With r²SCAN+rVV10, we obtain for orthorhombic Al5GaAs6 (#25) (+2% uniaxial strain along [010]) a calculated direct gap Eg,dir of 1.578 eV.
Calculations on MgCdSTe (P3m1) with DFT-HSE06 yield a calculated direct gap Eg,dir of 1.547 eV.
With DFT-HSE06, we obtain for hexagonal diamond Si (#194) a calculated direct gap Eg,dir of 1.715 eV. In the lab, Si (diamond, Fd-3m) shows a smallest direct gap of 3.4 eV (approximate).
With DFT-PBEsol, we obtain for Al4AsSb3 (R3m) a calculated direct gap Eg,dir of 0.371 eV.
With HSE06@PBE, we obtain for Ge4SSe7 (C2) (+0.5% biaxial strain in the (010) plane) a calculated direct gap Eg,dir of 2.752 eV.
With HSE06@PBE, we obtain for rhombohedral ordered AlAs0.5Sb0.5 (#160) a calculated direct gap Eg,dir of 1.078 eV.
With HSE06@PBE, we obtain for trigonal SnSi5C6 (#156) (-1% uniaxial strain along [0001]) a calculated direct gap Eg,dir of 3.564 eV.
With DFT-PBE, we obtain for YAlO3 (R32) a calculated direct gap Eg,dir of 4.251 eV.
Calculations on SnGeO4 (P-3m1) (-1% biaxial strain in the (0001) plane) with r²SCAN+rVV10 yield a calculated direct gap Eg,dir of 2.234 eV.
With HSE03, we obtain for GeSi13 (R3) a calculated direct gap Eg,dir of 1.909 eV.
With WC, we obtain for cubic AlF3 (+2% biaxial strain in the (001) plane, other dimensions held) a calculated direct gap Eg,dir of 7.758 eV. Measurements on unstrained AlF3 (R-3c) find a band gap of 11.0 eV (approximate value).
Calculations on monoclinic TiZr2HfO8 (#6) (-0.5% biaxial strain in the (010) plane) with DFT-PBE yield a calculated direct gap Eg,dir of 3.018 eV.